## the reaction SiHF2* → SiHF* + F* on Ru(0001)
harmonic transition-state theory on optB88-vdW//rev-vdW-DF2 results
remark: the same calculation in rev-vdW-DF2 missed its lab check on barriers; further bonds break past the saddle
log10 of the forward rate constant in s⁻¹ at 200 °C: 0.8
log10 of the forward rate constant in s⁻¹ at 300 °C: 2.9
log10 of the forward rate constant in s⁻¹ at 400 °C: 4.4

## CH2CF2(a) → CHCF2(a) + H(a) on the Ir(111) facet
harmonic transition-state theory on optB88-vdW//rev-vdW-DF2 results
remark: the same calculation in rev-vdW-DF2 missed its lab check on barriers
log10 of the forward rate constant in s⁻¹ at 200 °C: 9.1
log10 of the forward rate constant in s⁻¹ at 300 °C: 9.7
log10 of the forward rate constant in s⁻¹ at 400 °C: 10.2
log10 of the site-normalized backward rate constant in s⁻¹ at unit coverages, 300 °C: 8.3
base-10 logarithm of the reactive sticking coefficient at 300 °C: 0.0